Simulation summary

Crystal & Symmetry & Case & Theory & Remark & Defect formation energy [eV] \\
\hline
Ta2V3W & R-3m & neutral V-on-W antisite, 24-atom cell, from the pure elements & mBEEF & doubtful: it includes the strain energy of another functional's geometry & 0.40 \\
Ba2AgCu3As4 & P-4m2 & neutral As-on-Cu antisite (5-fold site), 30-atom cell, from the pure elements & PET-OMat-S (machine-learned potential) & - & 0.69 \\
Ca5Y3S8 & R-3m & neutral Ca vacancy (site 2 of 3), 32-atom cell, from the pure elements & PBEsol & doubtful & 2.40 \\
Al$_{11}$Hf$_5$ & P4mm & neutral interstitial hydrogen, 32-atom cell, Hf-rich & vdW-DF3-opt1 & doubtful: it includes the strain energy of another functional's geometry & 0.06 \\
Cu$_2$NbZrSi$_4$ & P4mm & neutral antisite copper on the silicon sublattice (next to 4 Cu and 4 Zr), 32-atom cell, from the pure elements & PBEsol & - & 2.04 \\
SnAu$_4$Mg$_2$ & C2/m & neutral gold vacancy defect (next to 8 Au and 6 Mg), 42-atom cell, from the pure elements & r2SCAN+SOC & doubtful: it includes the strain energy of another functional's geometry & 0.51 \\
ZrCuBr$_6$ & C2 & neutral bromine vacancy defect (next to 1 Cu), 32-atom cell, from the pure elements & r2SCAN+D3(BJ) & - & 1.24 \\
Ba2IrCu & R3m & neutral Cu-on-Ir antisite, 28-atom cell, from the pure elements & PBEsol & - & 0.27 \\